DFT results

Q: What does PBEsol ΔSCF on r2SCAN+rVV10 geometries give for a surface Ru atom (bonded to 9 Ru, and to Br of the adsorbate; level with the adsorbate-free surface's top heavy atom; one of 6 alike) beside reacted Br2 (split into 2 × Br (on Ru)) on bare Ru(0001) (coverage 0.99 per nm²) (remark: other products may be lower)?
A: The core-level Ru 3d5/2 binding energy (from the Fermi level, calibrated to one measured line) is 279.71 eV and the core-level Ru 3d5/2 binding-energy shift (relative to the substrate's own line) is -0.28 eV.